{"formula": "W(110) (clean surface)", "case": "surface W atom (bonded to H and 10 W; level with the adsorbate-free surface's top heavy atom) beside reacted B2H6 (split into BH3 (on W), BH2 (on W) and H (on W)), coverage 0.88 per nm²", "xc": "r2SCAN ΔSCF on r2SCAN+rVV10 geometries", "remark": "its lab check passed, but had no case like this; other products may be lower", "W 4f7/2 XPS peak position on a Fermi-referenced binding-energy scale calibrated with one measured line [eV]": 31.20, "W 4f7/2 BE shift from the substrate signal [eV]": -0.19, "W 4f7/2 BE shift from the substrate line (initial-state part only) [eV]": -0.02, "final-state relaxation term in BE(W 4f7/2) − BE(substrate W 4f7/2) [eV]": -0.17}